{"formula": "monoclinic ZrTa6C3S6", "sg": "C2/m", "xc": "DFT-r2SCAN", "permittivity at 633 nm (ε1)": 2.8, "permittivity at 633 nm (ε2)": 8.5}
{"formula": "orthorhombic CsRb2LiBr4", "sg": "Cmcm", "xc": "r2SCAN+rVV10", "energy above hull [meV/atom]": 34, "cohesive energy [eV/atom]": 3.16, "density [g/cm³]": 3.44}
{"formula": "triclinic La10MgGa9O30", "sg": "P-1", "xc": "DFT-r2SCAN", "electrons per atom (filled shells, La 5d)": 1.1, "band centre from the Fermi level (filled shells, La 5d) [eV]": -2.17, "electrons per atom (filled shells, La 4f)": 0.2, "band centre from the Fermi level (filled shells, La 4f) [eV]": -1.41, "electrons per atom (filled shells, Ga 4s)": 0.5, "band centre from the Fermi level (filled shells, Ga 4s) [eV]": -5.70}
{"formula": "AlCrO3", "sg": "R-3", "xc": "r2SCAN+U", "mean Bader basin volume (Cr) [Å³]": 7.6, "mean Bader basin volume (Al) [Å³]": 3.2, "mean Bader basin volume (O) [Å³]": 11.6}